Within r2SCAN, tetragonal Fe₅CoRh₂ (I4/mmm, #139) is found to have a volume per atom of 12.6 Å3/atom.

Within HSE06, the (001) surface of CaCrO3 (Pnma) (10.5 Å film) (remark: not the ground state; doubtful) is found to have an EA of 6.12 eV.

Within r2SCAN, yttrium-site calcium (Ca(Y)) (15-fold site) in orthorhombic Y₅AgZn₂ (Fmmm, #69) (1 out of 20) is found to have a substitution energy E_sub of 0.26 eV.

cubic Mg₄SiGeO₈ (F4̄3m, #216) was studied in r2SCAN, where its volume per atom equals 9.7 Å3/atom.

Within r2SCAN+D4, H substituting for O in delafossite LaCuO2 (R-3m) (1 in 16) is found to have a calculated largest eigenvalue gap in the neighborhood of the Fermi level of 2.323 eV and a calculated E_LUMO − E_HOMO of 0.000 eV.

Within r2SCAN, rhombohedral Ag₄Cu₃Al(112̄0) surface (R3m, #160) (thickness t = 7.0 Å) is found to have a near-Fermi-level density of states (DOS, window half-width ≈ 0.2 eV) of 0.263 states/eV per atom.

Within LDA, a neutral Sr vacancy (site 2 of 2) in Sr4N2BrI (R-3m) (32-atom cell) (remark: doubtful: the moment doesn't fit the electron count, so bands are partly filled on this k-mesh) is found to have a net spin magnetic moment per cell of 1.788 μ_B and a highest spin magnetic moment among all atomic sites of 0.515 μ_B.

orthorhombic RhIr₃ (Fmmm, #69) was studied in MACE-MPA-0 (machine-learned potential), where its elastic constant C44 equals 246.3 GPa, its isotropic Poisson ratio (VRH) equals 0.276, its aggregate compressional wave velocity VP equals 5.914 km s⁻¹, its vt (polycrystal) equals 3.289 km s⁻¹ and its ΘD (elastic) equals 449.6 K.

Within r2SCAN, tetragonal PtNi₂(001) surface (I4₁/amd, #141) (thickness t = 11.0 Å) is found to have a near-Fermi-level density of states (DOS, window half-width ≈ 0.2 eV) of 1.060 states/eV per atom, a spin polarization near EF of -78.11 % and a highest spin magnetic moment among all atomic sites of 0.958 μ_B.

Within rev-vdW-DF2, a sheet of InGaSe2 (C2/m) (2 layers) is found to have an EA of 4.69 eV.

Oxygen-site bromine (Br(O)) (site 5 of 5) in orthorhombic BaTiO₃ (C222₁, #20) (1 out of 18) was studied in MACE-MPA-0 (machine-learned potential), where its substitution energy E_sub equals 3.74 eV.

Within HSE06, rhombohedral Hg₄Sr₃ZnO₈ (R3̄m, #166) is found to have a density ρ of 7.063 g/cm3, a ⟨dNN⟩ of 2.067 angstrom, a cell parameter a of 7.407 angstrom, a c lattice constant of 18.68 angstrom, an average bond length from Zn to its 6 closest atoms of 2.253 angstrom and an average bond length from Sr to its 6 closest atoms of 2.500 angstrom.

Within PBEsol+DMFT, monoclinic SrPbCu₄O₆ (C2/m, #12) is found to have a largest long-lived d-shell local moment in the paramagnetic state of 0.793 μ_B and a largest instantaneous d-shell moment m_inst of 0.921 μ_B.

rhombohedral RuRh₂Co (R3̄m, #166) was studied in PBEsol+DMFT, where its calculated energy band gap equals 0.00 eV.

Within PET-OMat-S (machine-learned potential), monoclinic NaLa₂TlSe₃S (Pm, #6) is found to have a volume per atom of 30.5 Å3/atom.

monoclinic Nb₃WNi₄Ge₄ (Pm, #6) was studied in r2SCAN, where its near-Fermi-level density of states (DOS, window half-width ≈ 0.4 eV) equals 0.537 states/eV per atom and its formation energy referenced to the Pnma phases of NbNiGe and WNiGe equals -6.569 meV per atom.

Within HSE06, the (10-10) surface of NiAs-type MgSe (P63/mmc) (10.0 Å film) is found to have a calculated energy band gap of 2.97 eV. When bulk MgSe (zinc blende, F-43m) is measured, the band gap is 4.05 eV (300 K).

Sb substituting for P in BaInP (Pnma) (1 in 8) was studied in LDA, where its near-Fermi-level density of states (DOS, window half-width ≈ 0.4 eV) equals 0.203 states/eV per atom.

hexagonal Sc₃O(112̄0) surface (P6₃22, #182) (thickness t = 5.6 Å) was studied in PBEsol, where its near-Fermi-level density of states (DOS, window half-width ≈ 0.2 eV) equals 1.363 states/eV per atom.

Within MS0, orthorhombic Ag₃AsS₄(100) surface (Pmn2₁, #31) (thickness t = 15.5 Å) is found to have a VBM depth below vacuum of 5.84 eV.

Within PBEsol, As substituting for Te (site 3 of 3) in a sheet of Sb4STe5 (1 in 10) (remark: doubtful) is found to have a net spin magnetic moment per cell of 0.299 μ_B and a highest spin magnetic moment among all atomic sites of 0.056 μ_B.

Within PET-MAD-S 1.6 (machine-learned potential), monoclinic Li₂MgZrSe₂S₂ (P2/m, #10) is found to have a volume per atom of 19.3 Å3/atom.

tetragonal LaMoN₂ (P4/mmm, #123) was studied in rev-vdW-DF2, where its calculated energy band gap equals 0.00 eV.

Within r2SCAN, a substitutional zinc impurity at the boron site (site 1 of 6) in orthorhombic B8N3P4As (No. 25) (Zn doping level: 12.5%) is found to have a cell parameter a of 2.983 angstrom, a b-axis lattice constant of 6.319 angstrom, a c lattice constant of 8.618 angstrom, an average distance from the dopant site to its 2 nearest neighbors of 1.969 angstrom and a relative change in volume per atom of 5.552 %.